Relaxed structures from a DFT study of randomly placed W atoms on Ta sites in Ta (Im-3m); 12.0 per 100 lattice sites

They can include metastable forms, forms that only their symmetry keeps from distorting, and reference structures, such as a clean host or a free molecule. Many lattices were held, and may come from another functional. Learned potentials proposed many of the starting structures, and made any amorphous part.

A periodic cell (176 Ta and 24 W atoms), relaxed in PBEsol with the lattice free:
200
Lattice="-3.248 -6.5072 -13.0101 3.2484 -13.031 6.5133 -14.6594 -1.6348 4.8937" pbc="T T T"
Ta -4.857 -8.141 -11.37
Ta -6.512 -9.782 -9.754
Ta -6.504 -6.512 -9.759
Ta -3.199 -6.513 -9.76
Ta -3.219 -9.756 -9.734
W -1.591 -14.639 -8.111
Ta -8.185 -11.402 -8.129
Ta -4.864 -11.383 -8.129
Ta -1.587 -11.42 -8.11
Ta -11.38 -8.162 -8.103
Ta -8.162 -8.17 -8.104
Ta -14.694 -8.095 -8.124
Ta -4.88 -8.142 -8.132
Ta -4.863 -4.886 -8.132
Ta -6.487 -16.258 -6.523
Ta -3.241 -16.243 -6.539
Ta -6.501 -13.053 -6.52
Ta -3.256 -13.063 -6.538
W -13.025 -13.04 -6.481
Ta -9.768 -13.03 -6.479
Ta -16.277 -9.797 -6.513
Ta -13.05 -9.757 -6.506
W -9.786 -9.78 -6.501
Ta -6.495 -9.78 -6.499
Ta -3.205 -9.751 -6.518
Ta -13.018 -6.51 -6.495
Ta -9.78 -6.493 -6.5
Ta -6.509 -6.51 -6.49
Ta -3.23 -6.536 -6.535
Ta -8.204 -17.886 -4.897
Ta -4.875 -17.902 -4.883
Ta -1.626 -17.908 -4.876
Ta -14.651 -14.662 -4.883
Ta -11.398 -14.681 -4.892
Ta -8.194 -14.7 -4.88
Ta -4.876 -14.658 -4.867
Ta -1.573 -14.62 -4.868
Ta -14.649 -11.409 -4.865
Ta -11.422 -11.412 -4.907
Ta -8.169 -11.385 -4.9
Ta -4.867 -11.398 -4.884
Ta -1.57 -11.433 -4.878
Ta -11.393 -8.165 -4.886
Ta -8.164 -8.166 -4.898
Ta -14.696 -8.143 -4.874
Ta -4.849 -8.125 -4.853
Ta -1.628 -8.106 -4.857
Ta -1.615 -4.925 -4.866
Ta -8.16 -4.856 -4.85
Ta -4.842 -4.905 -4.85
Ta -6.511 -16.288 -3.256
Ta 0.031 -16.322 -3.272
Ta -9.795 -13.013 -3.251
Ta -6.523 -13.03 -3.256
Ta -3.258 -13.027 -3.25
W 0.004 -13.017 -3.251
Ta -3.231 -9.794 -3.251
W -3.244 -6.514 -3.257
Ta -9.764 -19.551 -3.223
Ta -6.532 -19.534 -3.244
Ta -13.046 -16.254 -3.226
W -9.792 -16.287 -3.241
Ta -3.236 -16.27 -3.249
Ta -13.049 -13.054 -3.208
W -16.254 -9.766 -3.221
Ta -13.04 -9.761 -3.24
Ta -9.788 -9.779 -3.23
Ta -6.512 -9.769 -3.246
Ta -16.256 -6.524 -3.202
Ta -13.055 -6.543 -3.218
Ta -9.783 -6.535 -3.24
Ta -6.528 -6.514 -3.249
Ta -6.488 -3.271 -3.237
Ta -3.224 -3.221 -3.23
Ta -14.638 -17.944 -1.621
Ta -11.432 -17.926 -1.632
Ta -8.18 -17.884 -1.639
Ta -4.882 -17.907 -1.613
W -14.669 -14.679 -1.636
Ta -11.38 -14.68 -1.635
Ta -8.175 -14.677 -1.645
Ta -4.883 -14.657 -1.614
Ta -1.574 -14.617 -1.617
Ta -14.655 -11.366 -1.602
Ta -11.443 -11.386 -1.583
Ta -8.156 -11.403 -1.615
Ta -4.877 -11.398 -1.62
Ta -1.575 -11.427 -1.624
W -14.655 -8.173 -1.603
Ta -11.429 -8.17 -1.586
Ta -8.142 -8.146 -1.612
Ta -4.841 -8.107 -1.614
Ta -1.668 -8.111 -1.624
Ta -14.664 -4.876 -1.602
Ta -11.394 -4.866 -1.628
Ta -8.164 -4.861 -1.638
Ta -4.839 -4.921 -1.614
Ta -1.658 -4.937 -1.622
W -1.616 -1.629 -1.626
W -13.028 -19.541 0.023
Ta -9.789 -16.293 0.031
Ta -6.519 -16.277 0.001
Ta -3.245 -16.278 0.023
Ta 0.004 -16.298 0.021
Ta -13.069 -16.242 0.013
Ta -13.07 -13.074 0.02
Ta -9.79 -13.029 0.022
Ta -6.517 -13.031 0.016
Ta -3.268 -13.028 0.003
W -0.002 -13.014 0.024
W -13.051 -9.763 0.001
Ta -9.768 -9.766 0.028
Ta -6.507 -9.766 0.021
Ta -3.252 -9.792 0.016
Ta 0.002 -9.735 -0.015
Ta -13.051 -6.522 0.006
Ta -9.782 -6.526 0.001
Ta -6.536 -6.514 -0.003
W -3.256 -6.515 0.022
Ta 0.037 -6.542 -0.015
Ta -9.772 -3.277 0.041
Ta -6.52 -3.263 0.003
Ta -3.242 -3.228 -0.018
Ta -0.024 -3.249 -0.022
Ta -11.438 -17.938 1.626
Ta -11.397 -14.652 1.647
Ta -1.627 -14.616 1.642
Ta 1.611 -14.625 1.604
Ta -14.619 -11.353 1.646
Ta -11.459 -11.368 1.635
Ta -1.617 -11.427 1.641
Ta -4.886 -8.105 1.642
Ta -1.64 -8.126 1.598
Ta -4.885 -4.929 1.633
Ta -1.638 -4.913 1.61
Ta -8.17 -1.608 1.608
Ta -4.885 -1.633 1.627
Ta -8.143 -17.891 1.675
Ta -8.134 -14.676 1.676
Ta -4.885 -14.654 1.687
Ta -8.155 -11.398 1.65
Ta -4.857 -11.416 1.669
Ta -14.608 -8.183 1.652
Ta -11.424 -8.172 1.668
Ta -8.153 -8.112 1.691
Ta -14.687 -4.871 1.66
Ta -11.385 -4.924 1.662
Ta -8.144 -4.934 1.682
Ta -6.532 -3.255 3.239
Ta -9.802 -16.281 3.28
W -6.52 -16.279 3.279
Ta -13.072 -16.249 3.267
Ta -13.048 -13.051 3.289
Ta -9.805 -12.999 3.298
Ta -6.535 -13.009 3.26
W -3.261 -13.024 3.269
Ta 0.036 -13.04 3.297
W -13.014 -9.792 3.289
Ta -9.781 -9.811 3.299
Ta -6.52 -9.782 3.256
Ta -3.242 -9.738 3.282
Ta -0.006 -9.737 3.29
Ta 0.007 -6.561 3.288
Ta -13.048 -6.511 3.267
W -9.783 -6.531 3.264
W -6.514 -6.524 3.271
Ta -3.227 -6.539 3.304
Ta -12.998 -3.277 3.262
Ta -9.777 -3.248 3.268
Ta -11.396 -14.661 4.903
Ta -8.111 -14.651 4.91
Ta -4.913 -14.637 4.881
Ta -1.671 -14.638 4.869
W -11.426 -11.385 4.886
Ta -8.108 -11.398 4.942
Ta -4.904 -11.415 4.915
Ta -1.656 -11.432 4.864
Ta 1.618 -11.389 4.885
Ta -4.951 -8.151 4.891
Ta -11.378 -8.127 4.874
Ta -8.161 -8.121 4.9
W -1.634 -8.149 4.879
Ta -11.358 -4.941 4.895
Ta -8.154 -4.934 4.89
Ta -9.772 -16.279 6.539
Ta -13.036 -13.018 6.495
Ta -9.814 -13.002 6.494
W -6.532 -13.032 6.525
Ta -3.261 -13.029 6.532
Ta 0.023 -13.048 6.494
Ta -13.006 -9.799 6.51
Ta -9.814 -9.813 6.501
W -6.538 -9.768 6.505
Ta -13.043 -6.533 6.523
Ta -8.161 -14.606 8.146
Ta -8.133 -11.396 8.148
Ta -11.405 -14.65 8.188
Ta -11.412 -11.406 8.198
W -9.777 -13.022 9.763
Ta -11.39 -14.647 11.386

A periodic cell (176 Ta and 24 W atoms), relaxed in PBEsol with the lattice free:
200
Lattice="-0.0029 -6.495 -13.0246 -13.0186 -6.5026 3.2569 -6.5237 13.0257 -6.5313" pbc="T T T"
Ta -6.543 6.518 -19.537
W -8.162 4.917 -17.922
Ta -6.534 0.041 -16.293
Ta -13.015 3.28 -16.309
Ta -9.761 3.309 -16.341
Ta -6.57 3.304 -16.316
Ta -6.549 6.509 -16.334
Ta -11.403 -1.6 -14.652
Ta -8.129 -1.631 -14.695
Ta -4.915 -1.632 -14.686
Ta -17.897 1.679 -14.689
Ta -14.672 1.667 -14.697
Ta -11.383 1.669 -14.651
Ta -4.871 1.673 -14.684
Ta -11.385 4.878 -14.653
Ta -4.9 4.899 -14.664
Ta -17.879 -1.617 -14.644
Ta -14.669 -1.624 -14.648
Ta -8.176 1.675 -14.65
Ta -8.158 4.908 -14.618
Ta -9.756 -3.247 -13.05
Ta -9.829 6.579 -13.068
Ta -3.245 -6.502 -13.004
W -16.289 -3.229 -13.027
Ta -13 -3.242 -13.027
Ta -6.528 -3.227 -13.03
Ta -3.28 -3.245 -13.027
Ta -16.289 0.043 -13.036
Ta -13.024 0.021 -13.027
Ta -9.765 -0.005 -13.028
Ta -6.522 0.013 -13.039
Ta -3.254 0.034 -13.006
Ta -16.29 3.28 -13.017
Ta -13.046 3.278 -13.046
W -9.78 3.281 -13.039
Ta -6.509 3.253 -13.035
W -6.534 6.526 -13.047
Ta -14.649 -8.109 -11.4
Ta -11.351 -8.148 -11.39
Ta -8.157 -8.126 -11.422
Ta -4.931 -8.081 -11.421
Ta -11.373 -4.851 -11.378
Ta -8.125 -4.858 -11.388
Ta -4.934 -4.862 -11.403
Ta -14.671 -4.849 -11.438
Ta -1.643 -4.843 -11.388
Ta -8.142 -1.654 -11.358
Ta -14.674 -1.634 -11.44
Ta -11.373 -1.638 -11.368
Ta -4.914 -1.639 -11.381
Ta -1.641 -1.633 -11.409
Ta -17.94 1.624 -11.383
Ta -14.649 1.646 -11.397
Ta -4.909 1.63 -11.397
Ta -11.381 1.667 -11.414
Ta -8.174 1.666 -11.416
Ta -14.643 4.909 -11.423
Ta -11.386 4.891 -11.444
Ta -8.168 4.908 -11.448
Ta -4.935 4.912 -11.432
Ta -8.155 8.136 -11.441
Ta -13.032 -9.743 -9.772
W -9.759 -9.743 -9.768
Ta -13.04 -6.466 -9.754
Ta -9.76 -6.49 -9.778
Ta -3.27 -6.483 -9.768
W -9.762 -3.243 -9.773
Ta -16.252 -0.012 -9.761
Ta -13.039 -0.014 -9.758
Ta -9.765 0.025 -9.771
Ta -6.499 -0.002 -9.764
Ta -3.255 -0.015 -9.751
Ta -16.257 3.29 -9.758
Ta -6.53 3.269 -9.777
Ta -9.815 6.512 -9.771
Ta -6.536 6.52 -9.769
Ta -6.533 9.768 -9.789
Ta -6.496 -6.478 -9.741
Ta -16.25 -3.242 -9.725
Ta -13.076 -3.25 -9.736
W -6.475 -3.242 -9.737
Ta -3.276 -3.229 -9.715
Ta -13.02 3.309 -9.739
Ta -9.799 3.298 -9.733
Ta -13.031 6.492 -9.741
Ta -11.378 -8.128 -8.156
Ta -8.154 -8.13 -8.166
W -4.906 -4.851 -8.154
Ta -11.357 -4.848 -8.157
Ta -8.142 -4.822 -8.179
Ta -11.353 -1.647 -8.164
Ta -8.13 -1.635 -8.163
Ta -17.938 1.623 -8.185
Ta -17.934 4.901 -8.164
W -14.653 4.91 -8.155
Ta -4.89 4.889 -8.156
Ta -11.416 8.169 -8.158
W -14.652 -4.885 -8.136
Ta -1.609 -4.903 -8.121
W -14.652 -1.616 -8.147
W -4.933 -1.61 -8.14
W -1.641 -1.617 -8.147
Ta -14.641 1.642 -8.148
Ta -11.395 1.618 -8.137
Ta -8.128 1.606 -8.119
Ta -4.914 1.621 -8.131
W -11.384 4.92 -8.146
Ta -8.163 4.92 -8.129
Ta -8.186 8.133 -8.14
Ta -16.253 -3.253 -6.557
Ta -13.052 -3.256 -6.554
Ta -3.299 -3.223 -6.569
Ta -16.26 -0.009 -6.552
Ta -3.269 -0.037 -6.557
Ta -16.258 3.289 -6.558
Ta -16.254 6.507 -6.557
Ta -13.045 -9.724 -6.488
Ta -13.055 -6.483 -6.513
Ta -9.746 -6.48 -6.509
Ta -6.494 -6.459 -6.533
Ta -9.73 -3.226 -6.487
Ta -6.498 -3.236 -6.525
Ta -0.032 -3.21 -6.542
Ta -13.033 -0.025 -6.544
Ta -9.747 -0.026 -6.49
W -6.52 -0.035 -6.519
Ta -13.002 3.326 -6.542
Ta -9.808 3.283 -6.517
Ta -6.53 3.267 -6.54
Ta -3.27 3.25 -6.521
Ta -13.029 6.487 -6.549
W -9.82 6.499 -6.529
Ta -6.517 6.528 -6.521
Ta -9.768 9.814 -6.511
Ta -6.551 9.796 -6.505
Ta -11.376 -8.111 -4.883
Ta -14.653 -4.856 -4.871
Ta -11.358 -4.845 -4.863
Ta -11.376 -1.651 -4.885
Ta -14.646 -1.621 -4.878
W -8.125 -1.637 -4.873
Ta -4.925 -1.621 -4.882
Ta -1.646 -1.621 -4.883
Ta -17.91 1.645 -4.905
Ta -14.634 1.633 -4.904
Ta -11.393 1.612 -4.902
Ta -8.118 1.637 -4.897
Ta -4.941 1.614 -4.907
Ta -1.636 1.623 -4.897
Ta -17.913 4.9 -4.909
Ta -14.663 4.898 -4.889
W -11.385 4.911 -4.913
Ta -8.142 4.891 -4.902
Ta -4.919 4.863 -4.877
Ta -11.391 8.142 -4.936
Ta -8.179 8.113 -4.922
Ta -14.683 8.186 -4.915
Ta -4.873 8.167 -4.873
Ta -8.125 -4.842 -4.84
Ta -4.917 -4.841 -4.847
Ta -13.036 -6.508 -3.282
W -9.76 -3.219 -3.262
W -6.53 -3.233 -3.27
Ta -3.262 -3.245 -3.26
Ta -16.281 0.014 -3.266
Ta -9.754 -0.025 -3.266
Ta -6.552 -0.02 -3.289
Ta -3.283 0.006 -3.265
W -6.533 3.247 -3.277
Ta -3.262 3.241 -3.266
Ta -16.278 3.265 -3.294
Ta -12.996 3.282 -3.297
Ta -9.799 3.277 -3.299
Ta -16.28 6.513 -3.281
Ta -13.004 6.506 -3.303
Ta -9.795 6.501 -3.285
Ta -3.263 6.493 -3.266
Ta -9.728 -6.516 -3.23
Ta -13 -3.232 -3.234
Ta -12.988 -0.015 -3.243
Ta -11.341 -4.846 -1.632
Ta -8.146 -4.805 -1.642
W -11.343 -1.651 -1.634
Ta -14.654 -1.62 -1.635
Ta -8.131 -1.648 -1.622
Ta -4.937 -1.616 -1.632
Ta -1.636 -1.62 -1.648
Ta -11.386 1.635 -1.649
Ta -8.108 1.618 -1.647
Ta -4.939 1.617 -1.636
Ta -1.632 1.631 -1.636
Ta -14.662 1.656 -1.627
Ta -13.009 -6.485 -0.002
Ta -6.5 -3.262 0.01
Ta -12.996 -3.225 -0.024
W -9.768 -3.229 -0.026
Ta -12.986 -0.016 -0.024
Ta -9.787 0.002 -0.032
W -6.527 0.007 -0.003
Ta -11.345 -4.836 1.621

A periodic cell (176 Ta and 24 W atoms), relaxed in PBEsol with the lattice free:
200
Lattice="-0.0024 -6.5025 13.0057 0.001 -13.0072 -6.5039 16.3038 0.0002 -0.0029" pbc="T T T"
Ta 9.77 -12.973 -6.486
Ta 1.621 -11.421 -4.889
Ta 4.853 -11.402 -4.927
W 8.153 -11.374 -4.902
Ta 14.686 -11.372 -4.902
Ta 11.452 -11.346 -4.917
Ta 3.272 -13.004 -3.252
Ta 6.544 -12.982 -3.286
Ta 9.772 -12.98 -3.273
Ta 13.032 -12.994 -3.257
W 16.302 -13 -3.27
Ta 3.257 -9.763 -3.282
Ta 6.535 -9.779 -3.299
Ta 9.77 -9.779 -3.291
Ta 13.05 -9.755 -3.256
Ta 0.003 -9.74 -3.277
Ta 9.791 -6.518 -3.26
Ta 1.601 -11.403 -1.652
Ta 4.855 -4.85 -1.67
Ta 1.601 -14.606 -1.641
Ta 4.894 -14.626 -1.619
Ta 8.163 -14.632 -1.628
Ta 11.439 -14.648 -1.588
Ta 14.672 -14.632 -1.622
Ta 4.893 -11.389 -1.63
Ta 8.158 -11.387 -1.606
Ta 11.419 -11.379 -1.616
Ta 14.696 -11.397 -1.644
Ta 1.622 -8.131 -1.641
Ta 4.885 -8.135 -1.644
Ta 8.154 -8.14 -1.632
Ta 11.421 -8.137 -1.63
Ta 14.684 -8.126 -1.645
Ta 1.641 -4.867 -1.645
Ta 8.149 -4.879 -1.641
Ta 11.425 -4.883 -1.635
Ta 14.686 -4.875 -1.64
Ta 3.256 -16.25 0.021
Ta 16.301 -16.256 -0.003
Ta 6.546 -16.237 0.029
Ta 3.254 -13.014 0.018
Ta 6.548 -13.038 0.038
Ta 9.776 -13.034 0.039
Ta 13.053 -12.997 0.003
Ta 16.291 -13.01 0.029
Ta 3.25 -9.766 -0.001
Ta 6.522 -9.764 0.007
Ta 9.801 -9.761 0.018
Ta 13.074 -9.736 0.04
Ta 16.274 -9.742 0.029
Ta 3.251 -6.502 -0.007
Ta 6.511 -6.499 -0.009
Ta 9.794 -6.505 0.005
Ta 13.075 -6.524 0.014
Ta 16.282 -6.524 0.022
Ta 0.021 -3.219 -0.029
Ta 3.229 -3.233 -0.022
Ta 6.512 -3.241 -0.023
Ta 9.791 -3.249 -0.008
Ta 13.055 -3.244 -0.008
Ta 9.786 -16.256 0.06
Ta 14.659 -14.658 1.646
Ta 11.467 -14.628 1.64
Ta 1.613 -11.386 1.631
Ta 8.164 -11.374 1.647
Ta 1.631 -8.137 1.619
Ta 4.884 -8.137 1.636
Ta 8.155 -8.13 1.638
Ta 1.618 -4.875 1.624
Ta 4.876 -4.873 1.62
Ta 8.157 -4.878 1.629
Ta 14.663 -4.878 1.647
Ta 1.625 -1.578 1.62
Ta 4.859 -1.596 1.582
Ta 8.153 -1.635 1.614
Ta 11.42 -1.618 1.619
Ta 14.703 -1.59 1.632
Ta 1.589 -14.655 1.674
Ta 4.896 -14.659 1.674
W 8.149 -14.66 1.652
Ta 4.886 -11.39 1.65
Ta 11.442 -11.408 1.669
Ta 14.652 -11.419 1.672
Ta 11.432 -8.108 1.651
W 14.661 -8.115 1.662
Ta 11.45 -4.901 1.657
Ta 13.036 -16.275 3.249
Ta 9.783 -16.232 3.236
Ta 9.747 -13.065 3.247
Ta 16.298 -3.258 3.246
Ta 3.251 -3.242 3.25
Ta 6.517 -3.241 3.246
Ta 13.054 -3.232 3.244
Ta 3.232 -16.282 3.286
W 16.284 -16.256 3.283
W 6.551 -16.235 3.263
Ta 0.002 -13 3.305
Ta 3.234 -12.994 3.279
Ta 6.556 -13.044 3.269
W 13.063 -13.042 3.274
Ta 3.207 -9.764 3.305
Ta 6.52 -9.767 3.274
Ta 0.004 -9.74 3.281
Ta 9.821 -9.739 3.289
Ta 13.048 -9.726 3.264
Ta 3.23 -6.528 3.283
Ta 6.517 -6.5 3.263
Ta 9.809 -6.515 3.287
W 13.054 -6.523 3.267
Ta 16.3 -6.541 3.261
Ta 9.795 -3.247 3.263
Ta 8.155 -17.89 4.812
W 1.619 -17.878 4.872
Ta 4.894 -17.883 4.871
Ta 11.411 -17.868 4.875
Ta 14.663 -17.85 4.863
W 14.665 -14.652 4.853
Ta 1.627 -14.635 4.879
Ta 4.878 -14.641 4.879
W 8.155 -14.649 4.877
Ta 11.434 -14.632 4.882
W 1.627 -11.408 4.895
Ta 4.876 -11.414 4.909
Ta 8.184 -11.401 4.901
Ta 11.418 -11.446 4.872
Ta 14.645 -11.392 4.855
W 1.617 -8.13 4.887
Ta 4.89 -8.137 4.893
Ta 8.152 -8.122 4.889
W 11.436 -8.104 4.871
Ta 14.654 -8.104 4.884
Ta 1.614 -4.86 4.883
Ta 4.887 -4.872 4.893
Ta 8.166 -4.869 4.897
Ta 14.63 -4.874 4.886
Ta 11.459 -4.849 4.884
Ta 6.543 -19.481 6.502
Ta 0.011 -16.262 6.463
Ta 3.235 -16.284 6.467
Ta 6.551 -16.263 6.492
Ta 9.737 -16.272 6.475
W 13.065 -16.241 6.462
Ta 0.001 -12.994 6.472
W 3.219 -12.976 6.497
Ta 6.534 -13.04 6.472
W 9.782 -13.041 6.465
Ta 13.078 -13.023 6.477
Ta 0.041 -9.775 6.483
Ta 3.198 -9.766 6.485
Ta 6.517 -9.762 6.511
Ta 9.816 -9.724 6.476
Ta 13.025 -9.734 6.47
Ta 0.01 -6.519 6.492
Ta 3.231 -6.52 6.5
Ta 6.517 -6.498 6.521
Ta 9.832 -6.483 6.501
Ta 13.011 -6.499 6.523
W 13.029 -3.267 6.531
Ta 14.662 -14.655 8.085
Ta 1.644 -14.624 8.081
Ta 4.862 -14.614 8.08
Ta 8.172 -14.606 8.1
Ta 11.419 -14.641 8.059
W 1.649 -11.378 8.123
Ta 4.854 -11.386 8.112
Ta 8.182 -11.407 8.087
Ta 11.397 -11.412 8.078
Ta 14.668 -11.377 8.099
Ta 1.639 -8.139 8.15
Ta 8.175 -8.104 8.148
Ta 14.683 -8.124 8.117
Ta 1.599 -4.852 8.145
W 11.417 -4.862 8.132
Ta 14.685 -4.836 8.131
Ta 4.85 -8.157 8.156
Ta 11.397 -8.108 8.151
Ta 4.9 -4.855 8.166
Ta 8.148 -4.886 8.171
Ta 0.021 -12.98 9.7
Ta 3.233 -12.995 9.719
Ta 6.512 -13.009 9.732
Ta 13.049 -13.013 9.728
Ta 0.02 -9.755 9.738
Ta 6.523 -9.758 9.739
Ta 9.788 -9.766 9.737
Ta 13.039 -9.752 9.734
W 3.22 -9.748 9.739
W 9.801 -6.465 9.732
Ta 13.041 -6.464 9.728
Ta 0.032 -6.507 9.787
Ta 3.212 -6.49 9.78
Ta 6.495 -6.513 9.756
Ta 8.171 -8.099 11.348
Ta 11.388 -8.092 11.348
W 1.652 -8.13 11.373
Ta 4.853 -8.122 11.371
Ta 14.668 -8.122 11.36
Ta 0.019 -6.492 12.941
W 3.224 -6.502 12.959
Ta 13.044 -6.499 12.991
